r2SCAN run on MoPO4·H2O in C2/c finished: volume = 10.2 Å³/atom
r2SCAN run on Co₃C₂ in P6₃/mmc finished: formation energy = 0.31 eV/atom
r2SCAN+rVV10 run on InCuXeBr₄ in P2/c finished: volume = 36.5 Å³/atom
r2SCAN+U run on MoFe₂O₆ in P1̄ finished: largest atomic moment = 3.84 μB, magnetisation = 0.00 T, lead of parallel spins over the best other order = -89 meV per magnetic atom
r2SCAN run on V4CoGa3 in P-4m2 finished: bulk modulus = 125 GPa
r2SCAN+U run on MnFe6In3GaTiO18 in Pc, (100) surface finished: surface energy = 1.17 J/m2
r2SCAN+rVV10 run on Cu₂PF in P1̄ finished: density = 5.60 g/cm³, energy above competing phases = 89 meV/atom, cohesive energy = 4.00 eV/atom, states at Fermi level = 0.24 per eV per atom
r2SCAN run on Ti3FeCo4B2 in P4/mbm finished: volume = 10.8 Å³/atom
r2SCAN run on Sn₃InCaCs₃ in Pnma finished: formation energy = -0.39 eV/atom
r2SCAN run on Y₇B₃ in Pmma (remark: the magnetic order is undecided) finished: magnetic moment = 0.37 μB/atom
PBEsol run on In2Ge in P21/m finished: formation energy = 0.03 eV/atom
PBEsol run on Pb₂Ni₃MnTi₄Sb₂ in Cmm2 finished: shear modulus = 64 GPa, Young's modulus = 166 GPa
r2SCAN+rVV10 run on Zn2GaO3(NO3) in P21/c finished: formation energy = -1.29 eV/atom
r2SCAN+U run on MnCo₃F₁₂ in C2/c finished: formation energy = -2.29 eV/atom
r2SCAN+rVV10 run on Si₃O₄N₂H₂ in Cc finished: density = 2.34 g/cm³, cohesive energy = 5.67 eV/atom
derived from the RPA on the spins' coupling (on r2SCAN+U's orbitals) run on Mn₄SrRb₂P₄ in I4/mmm finished: lead of the best antiparallel order over parallel spins by the RPA = 475 meV per magnetic atom
r2SCAN+U+rVV10 run on MnFeO₃H in I4₁/a finished: largest atomic moment = 4.10 μB, magnetisation = 0.97 T, lead of parallel spins over the best other order = -199 meV per magnetic atom
r2SCAN run on In8C in P-3m1 finished: density = 6.56 g/cm³, cohesive energy = 2.95 eV/atom, states at Fermi level = 0.39 per eV per atom
r2SCAN+rVV10 run on LaTaON2 in I212121, (130) surface finished: surface energy = 1.68 J/m2
r2SCAN run on (112̄0) ZnHgO₂ surface in R3̄m finished: surface energy = 0.53 J/m2
r2SCAN run on Pt₃NiCoMo₂ in Cmcm finished: density = 15.09 g/cm³, energy above competing phases = 79 meV/atom, cohesive energy = 5.58 eV/atom, states at Fermi level = 0.80 per eV per atom
a learned potential, on a structure that the potential relaxed and DFT didn't run on HB₃O₅ in P2₁ finished: volume by a learned potential, on a structure that it relaxed and DFT didn't = 6.88 Å³ per atom, formation energy by a learned potential, on a structure that it relaxed and DFT didn't = -2.397 eV per atom, energy above rivals by a learned potential, on a structure that it relaxed and DFT didn't = 39 meV per atom
r2SCAN run on SnIrRh₂ in Pmmn finished: formation energy = -0.14 eV/atom
r2SCAN+rVV10 run on Hf₂CO₂ in P2₁/m finished: formation energy = -2.68 eV/atom